Computed values

## orthorhombic RuGa2 (Fddd, No. 70), In replacing Ga, 1 in 32
HSE12s+SOC results
calculated largest spacing between adjacent energy levels near the Fermi level: 0.451 eV
calculated E_gap (HOMO-LUMO): 0.451 eV
expt.: undoped RuGa2 (Fddd): optical gap 0.85 eV (300 K, direct)

## FePt4Zn (P4/mmm), (110) surface, 5.8 Å film
HSE03 results
remark: doubtful: it includes the strain energy of another functional's geometry
surface energy γ: 1.9 J/m2

## Tl2PtCl5Br (I4mm), (100) surface, 10.4 Å film
HISS results
calculated minimum direct band gap: 3.395 eV

## Zn5Se2Te3 (Imm2)
Stillinger-Weber (force field) results
compression modulus: 69 GPa